With DFT (r2SCAN), we obtain for an O atom (neighbours Ga at 1.84 Å (which has 3 O), Ga at 1.89 Å (4 O), In at 2.19 Å (5 O); 2.79 Å from the defect) at an O vacancy (charge +1; the missing O was bonded to 1 In, 1 Ga and 2 Zn; nearest metals Ga at 1.8 Å, In at 2.1 Å, Zn at 2.3 Å, Zn at 2.5 Å and In at 3.6 Å) in amorphous InGaZnO4 (cooled at 270 K/ps) (remark: not checked against measurements; a learned potential made the glass; this form is never the stable one in HSE06) an A_iso(¹⁷O) of -62.8 MHz, a smallest-magnitude principal component of the oxygen-17 hyperfine interaction of -53.9 MHz, a principal value of A(¹⁷O) with the second-largest magnitude of -54.4 MHz and a ¹⁷O hyperfine coupling A_zz (largest-magnitude principal value) of -80.1 MHz.